compound & space group & method & calculated lowest direct bandgap [eV] \\
\hline
GaAl$_{2}$BN$_{4}$ & Pm & HSE06 hybrid DFT & 4.522 \\